{"compound": "SnFeMn", "space_group": "Pnma", "method": "r2SCAN meta-GGA", "near-Fermi-level density of states (DOS, window half-width ≈ 0.4 eV) [states/eV per atom]": 0.456, "spin polarization P close to the Fermi level [%]": -39.79, "maximum local spin moment [μB]": 3.766}
{"compound": "Ti5Ga3", "space_group": "Cmmm", "method": "DFT-LDA", "remark": "doubtful: it includes the strain energy of another functional's geometry", "E_f [eV per atom]": -0.43}
{"compound": "CoPtCuAl6", "space_group": "P4mm", "method": "DFT-LDA", "near-Fermi-level density of states (DOS, window half-width ≈ 0.2 eV) [states/eV per atom]": 0.480}
{"compound": "HfSTe", "space_group": "F-43m", "method": "HSE06 hybrid DFT", "Poisson's ratio (Voigt–Reuss–Hill average)": 0.252, "vL (polycrystal) [km/s]": 3.247, "aggregate shear-wave velocity VS [km/s]": 1.871, "elastic-constant Debye temperature TD [K]": 203.0}
{"compound": "Ba2Al2O5", "space_group": "P4/mmm", "system": "on the lattice of Ba2Sc2O5", "method": "DFT (PBEsol)", "remark": "doubtful", "directionally averaged hole effective mass (harmonic mean) [m₀]": 1.049}
{"compound": "beta-dichromium nitride", "system": "uniaxial strain ε = +1% along [1-100]", "method": "r2SCAN meta-GGA", "strain averaged over the two transverse directions [%]": -0.313}
{"compound": "SnMgAg2Se2Te2", "space_group": "C2", "method": "HSE06 hybrid DFT", "electron effective mass m* [m₀]": 0.13}
{"compound": "cubic GaV4S8", "system": "+1.5% (001) biaxial strain", "method": "r2SCAN meta-GGA", "near-Fermi-level density of states (DOS, window half-width ≈ 0.4 eV) [states/eV per atom]": 0.663, "strain-induced change in total energy [meV/atom]": 3.416, "average in-plane stress (tensile positive) [GPa]": 2.110}
{"compound": "PNS2Cl6", "space_group": "Immm", "method": "r2SCAN+D3(BJ)", "volume [Å^3/atom]": 23.2}
{"compound": "TaNbPd", "space_group": "P4/nmm", "method": "DFT (PBEsol)", "near-Fermi-level density of states (DOS, window half-width ≈ 0.2 eV) [states/eV per atom]": 0.766}
{"compound": "AlAgRu3W3", "space_group": "Pmm2", "method": "r2SCAN+SOC", "near-Fermi-level density of states (DOS, window half-width ≈ 0.2 eV) [states/eV per atom]": 0.876}
{"compound": "Cu6Ni2Co3Rh", "space_group": "I4/mmm", "method": "HSE06 hybrid DFT", "remark": "doubtful", "E_f [eV per atom]": -0.07}
{"compound": "Ca6SnSiO2", "space_group": "P4/mmm", "system": "P4/mmm order with 67% unlike pairs", "method": "mBEEF", "volume [Å^3/atom]": 22.2}
{"compound": "Co13Rh3", "space_group": "Cmm2", "system": "+2% equibiaxial strain in (010), other strain components zero", "method": "DFT (PBEsol)", "remark": "doubtful", "strain-induced change in total energy [meV/atom]": 14.61}
{"compound": "Ni9Co2Fe", "space_group": "P4/mmm", "system": "under an applied pressure of 4 GPa", "method": "DFT-LDA", "net magnetization [μ_B/atom]": 0.94}
{"compound": "UNa4O5", "space_group": "I4/m", "system": "uniaxial strain ε = +1.5% along [001]", "method": "DFT (PBEsol)", "remark": "without LO-TO splitting", "highest Γ-point phonon frequency [cm^-1]": 671}
{"compound": "Ni2Pt5Fe2Si", "space_group": "P4/mmm", "method": "DFT-LDA", "near-Fermi-level density of states (DOS, window half-width ≈ 0.2 eV) [states/eV per atom]": 1.135, "spin polarization P close to the Fermi level [%]": -35.79, "maximum local spin moment [μB]": 2.686}
{"compound": "Ga5Sb2AsTe3", "space_group": "Pmm2", "method": "r2SCAN meta-GGA", "E_f [eV per atom]": -0.34}
{"compound": "Pd8Cr", "space_group": "I4/mmm", "system": "collinear AFM, moments changing sign from one (110) plane to the next", "method": "DFT (PBEsol)", "volume [Å^3/atom]": 14.3}
{"compound": "WTe3", "space_group": "Cmcm", "method": "rVV10", "volume [Å^3/atom]": 27.0}
{"compound": "ZnLu2Si2", "space_group": "Immm", "method": "MACE-MPA-0 (machine-learned potential)", "Voigt–Reuss–Hill shear modulus [GPa]": 56.58, "isotropic Young's modulus in the Voigt–Reuss–Hill (VRH) scheme [GPa]": 138.6, "Poisson's ratio (Voigt–Reuss–Hill average)": 0.224, "vL (polycrystal) [km/s]": 4.394, "aggregate shear-wave velocity VS [km/s]": 2.620, "elastic-constant Debye temperature TD [K]": 323.6}
{"compound": "Co2Rh2Ru3", "space_group": "C2/m", "method": "N12", "calculated band gap Eg [eV]": 0.00}
{"compound": "bromoform (CHBr3)", "space_group": "P63", "system": "under an applied pressure of 4 GPa", "method": "PET-OMat-S+D3(BJ) (machine-learned potential)", "volume [Å^3/atom]": 19.2}
{"compound": "Pt3RhLa2Ge4", "space_group": "P-4m2", "method": "DFT (PBEsol)", "E_f [eV per atom]": -0.98}